At the r2SCAN+rVV10 level, Eu2SI in R-3m shows a net magnetization of 0.00 μB per atom.

According to r2SCAN+U, Ra2PtPuO6 in Fm-3m, #225 has a net magnetization of 0.40 μB per atom.

At the r²SCAN level, TiNiAs in P-62m, #189 shows a net magnetization of 0.00 μB per atom.

According to r²SCAN, AgCrTeO6 in Cc, #9 has a net magnetization of 0.00 μB per atom.

At the r²SCAN level, La2CoIr3P4 in P-4m2 shows a net magnetization of 0.00 μB per atom.

According to r2SCAN+U, Li4NiFeO6 in C2, #5 has a net magnetization of 0.00 μB per atom.

According to r2SCAN+rVV10, ordered Ta0.5Nb0.5S2 in P-6m2, #187 has a net magnetization of 0.26 μB per atom.

According to r2SCAN+rVV10, ordered Rb0.5K0.5FeS2 in C2, #5 has a net magnetization of 0.00 μB per atom.